DFT results

* the gas-phase dissociative ionization e⁻ + InMe2(NMe3) → InMe(NMe3)⁺ + CH3 + 2 e⁻: B2GP-PLYP-D3(BJ)//ωB97X-D3(BJ) (remark: not checked against measurements) thermodynamic threshold energy at 0 K 7.54 eV